- CaCo2Si2 (I4/mmm): PBEsol+DMFT largest paramagnetic-state d-shell local moment at long times 0.078 Bohr magnetons, maximum instantaneous local moment of a d shell 1.350 Bohr magnetons, quasiparticle mass enhancement factor m*/m_b 1.214
- Al4 As3 Ga1 N2 (R3m): SCAN density of states within about 0.2 eV of the Fermi energy 0.042 states/eV per atom